Computed values

According to r²SCAN, dilute-limit Si incorporation in BiNi [Cmcm] (remark: it replaces Bi) has a heat of solution ΔH<sub>sol</sub> at the solubility limit of 1.38 eV and a relaxation volume ΔV<sub>rel</sub> of -4.7 Å³ per solute atom.

According to r²SCAN, the TiSi(010) surface [Cmcm] (terminated by Ti over Si) has an outward relaxation of surface Ti atoms relative to the slab center of -0.20 Å.

At the r²SCAN+rVV10 level, the As<sub>2</sub>Te<sub>2</sub>Se(0001) surface [R-3m] (terminated by Te over As) shows a surface energy σ of 0.18 J m-2.

According to r²SCAN with HSE06 band edges, a Ta vacancy in VTaO<sub>5</sub> [P2<sub>1</sub>/c] (on the 4e position, fractional coordinates 0.44, 0.75, 0.8) (remark: further charges may be stable) has a ZPL of the conduction-band-to-defect transition (initial charge state +3) of 1.85 eV and a reorganisation energy λ for electron capture by a centre of charge +3 of 1.44 eV.